Simulation summary

Calculations on orthorhombic GaMoNbTi (Cmm2) with HSE06 yield a density of states within about 0.4 eV of the Fermi energy of 0.334 states/eV per atom.
With r²SCAN, we obtain for monoclinic In₃AsSeS (C2) a density of states within about 0.4 eV of the Fermi energy of 0.266 states/eV per atom and a maximum zone-centre phonon frequency ω_max of the modelled cell of 183.2 1/cm.
With HSE06, we obtain for L10 MnIr (P4/mmm) a density of states within about 0.4 eV of the Fermi energy of 0.784 states/eV per atom and a largest local magnetic moment (spin contribution) of 4.192 μB.
With PBEsol, we obtain for tetragonal Re₃CuV₄As₄ (I4mm) a density of states within about 0.4 eV of the Fermi energy of 0.622 states/eV per atom and a maximum zone-centre phonon frequency ω_max of the modelled cell of 350.7 1/cm.
Calculations on triclinic Sn₃Ga₃Au₂CuZr₃ (P-1) with HSE06 yield a density of states within about 0.4 eV of the Fermi energy of 0.314 states/eV per atom.
Calculations on cubic BiPb₄Au₄Sb₃ (P-43m) with PBEsol (remark: doubtful) yield a density of states within about 0.4 eV of the Fermi energy of 0.334 states/eV per atom.
With r²SCAN+D3(BJ), we obtain for ZrTe (P4/nmm) a density of states within about 0.4 eV of the Fermi energy of 0.522 states/eV per atom.
As measured, RuSc (Pm-3m) has a Young's modulus of 155 GPa (B2). With PBEsol, we obtain for CsCl-type RuSc a density of states within about 0.4 eV of the Fermi energy of 0.922 states/eV per atom, a G_VRH of 58.80 GPa, a polycrystalline Young's modulus (Hill) of 156.9 GPa, a stiffness matrix element C11 of 262.9 GPa, a stiffness matrix element C12 of 104.5 GPa and a stiffness matrix element C44 of 48.10 GPa.
Calculations on orthorhombic cobalt digermanide (CoGe₂) (Cmce) (shear strain of +1.8% between the [001] and [100] directions) with r²SCAN yield a density of states within about 0.4 eV of the Fermi energy of 0.392 states/eV per atom, an E(ε) − E(0) of 1.026 meV atom⁻¹ and a shear stress σ_s of 1.296 GPa.
With PBEsol+SOC, we obtain for orthorhombic Co₄La₂Sb₃As (Amm2) a density of states within about 0.4 eV of the Fermi energy of 0.756 states/eV per atom, a largest local magnetic moment (spin contribution) of 0.844 μB and a highest atom-resolved orbital moment m_L in absolute value of 0.075 μB.
With TPSS, we obtain for tetragonal V₂MoNbC₂ (P4mm) a density of states within about 0.4 eV of the Fermi energy of 0.608 states/eV per atom.
Calculations on In (I4/mmm) with GAM yield a density of states within about 0.4 eV of the Fermi energy of 0.482 states/eV per atom.
With HSE06, we obtain for tetragonal SnHf₂Sb₃ (P-4m2) a density of states within about 0.4 eV of the Fermi energy of 0.278 states/eV per atom.
With WC, we obtain for orthorhombic Zn₃Ir₆Mo₂Cr (Cmmm) a density of states within about 0.4 eV of the Fermi energy of 0.584 states/eV per atom.
Calculations on tetragonal YLaH₄ (P4/nmm) (2/2 superlattice) with r²SCAN yield a density of states within about 0.4 eV of the Fermi energy of 0.256 states/eV per atom.
Calculations on monoclinic W₅Y (P2/m) with PBEsol yield a density of states within about 0.4 eV of the Fermi energy of 0.642 states/eV per atom and a maximum zone-centre phonon frequency ω_max of the modelled cell of 256.4 1/cm.
Calculations on rhombohedral Ca₂BaSi₆ (R-3) with r²SCAN yield a density of states within about 0.4 eV of the Fermi energy of 0.163 states/eV per atom and an energy of mixing ΔE_mix (reference states: BaSi₂ and CaSi₂, both in space group P-3m1) of 17.75 meV atom⁻¹.
With AM05, we obtain for orthorhombic AlCuZr (Imma) (remark: doubtful: a missing or small moment may come from starting with too little spin, or none) a density of states within about 0.4 eV of the Fermi energy of 0.959 states/eV per atom and a largest local magnetic moment (spin contribution) of 0.000 μB.
With AM05, we obtain for tetragonal Nb₃C₂ (P4/mbm) a density of states within about 0.4 eV of the Fermi energy of 0.441 states/eV per atom.
Calculations on orthorhombic Ga₃CdLi₂Sc₆ (Immm) with r²SCAN+rVV10 yield a density of states within about 0.4 eV of the Fermi energy of 0.698 states/eV per atom.
Calculations on C5Ge4Si3 (P3m1) with HSE06 yield a density of states within about 0.4 eV of the Fermi energy of 0.118 states/eV per atom.
Calculations on tetragonal Fe₂CaSiP (I4mm) with r²SCAN yield a density of states within about 0.4 eV of the Fermi energy of 0.704 states/eV per atom and a maximum zone-centre phonon frequency ω_max of the modelled cell of 427.4 1/cm.
With SOGGA11, we obtain for monoclinic InSc₂Cd (C2/m) a density of states within about 0.4 eV of the Fermi energy of 0.807 states/eV per atom.
With r²SCAN+SOC, we obtain for tetragonal AuPt (P4/mmm) (1/1 superlattice) a density of states within about 0.4 eV of the Fermi energy of 0.810 states/eV per atom, a direction-averaged ω_p of 6.387 eV, an intraband plasma energy for polarisation parallel to the basal plane of 6.672 eV, a Drude plasma frequency for light polarized along c of 5.774 eV, a mean ρ_0 × λ over crystal directions of 8.208 10⁻¹⁶ Ω m² and a (ρλ)_ab of 7.386 10⁻¹⁶ Ω m².